{"formula": "O vacancy with added H near the amorphous HfO₂/amorphous SiO₂ interface", "case": "2.0 Å into the amorphous HfO2 from interface 1", "xc": "HSE06", "remark": "one site in one model; the defect moves or rebonds away from this site; a lower structure may be missing; the passivant doesn't stay bonded at the defect; a nearby site is lower; a lower state of another sort isn't counted; not checked against measurements", "binding energy of H relative to a free H atom (positive if bound), charge state +2 before and after binding [eV]": 0.48}
{"formula": "Ti on Si's site with added H near the interface of nitrided SiO2 on the polar faces of 4H-SiC", "case": "3.1 Å into the 4H-SiC from interface 1, the Si face, (0001), of 4H-SiC against nitrided SiO2", "xc": "HSE06", "remark": "one site in one model; its depth differs with its charge; not checked against measurements", "binding energy of H relative to a free H atom (positive if bound), charge state 0 before and after binding [eV]": 1.71, "binding energy of H relative to a free H atom (positive if bound), charge state -1 before and after binding [eV]": 3.13, "energy required to remove the bound H as a free atom when the Fermi level lies at the 4H-SiC valence band maximum (VBM) [eV]": 3.32, "H binding energy Eb (free-atom reference, positive if bound, EF at 4H-SiC midgap) [eV]": 1.98, "energy cost of removing the bound H as a free atom with EF at the conduction band edge of 4H-SiC [eV]": 3.24}
{"formula": "O vacancy with added H near the amorphous SiO₂/amorphous InGaZnO₄ interface", "case": "6.4 Å into the amorphous InGaZnO4 from interface 1", "xc": "r2SCAN", "remark": "one site in one model; the defect moves or rebonds away from this site; a lower structure may be missing; the passivant doesn't stay bonded at the defect; includes a wider rearrangement of the stack; an unsure charge correction; its depth differs with its charge; not checked against measurements", "energy released on binding a free H atom, with the Fermi level at the valence-band maximum of amorphous InGaZnO₄ [eV]": 4.33, "dissociation energy for release of a free H atom, EF at midgap of a-InGaZnO₄ [eV]": 3.57, "E_bind of H (isolated-atom reference, positive = stable against loss of the atom), EF at the amorphous InGaZnO₄ CBM [eV]": 2.82}
{"formula": "a regular Si-Si bond with added H near the interface of SiO2 on relaxed Si0.5Ge0.5(001)", "case": "0.7 Å into the Si0.5Ge0.5 from interface 2", "xc": "r2SCAN", "remark": "one site in one model; the passivant doesn't stay bonded at the defect; not checked against measurements", "H removal energy referenced to the free atom at EF = Ev + Eg of Si₀.₅Ge₀.₅ (positive if bound) [eV]": 1.62}